LDA run on AlN (F-43m), (110) surface, 6.2 Å film finished: calculated band gap = 2.46 eV; vs measured: bulk AlN (zincblende, F-43m): band gap 5.4 eV (0 K)
GGA-PBEsol run on cobalt monoaluminide (No. 166), (10-10) surface plane, film 3.9 angstroms in thickness finished: D(E) averaged from about 0.2 eV below to about 0.2 eV above EF = 1.050 states/eV per atom, near-EF spin polarization = -46.38 %, maximum site-projected spin moment = 1.329 μB
GGA-PBE run on SnGeO4 (Cmmm) finished: atomic volume = 11.1 Å³ per atom
GGA-PBEsol run on Ga3InAs4 (No. 8), (010) surface plane, film 6.2 angstroms in thickness (remark: doubtful: it includes the strain energy of another functional's geometry) finished: surface formation energy = 0.61 J m-2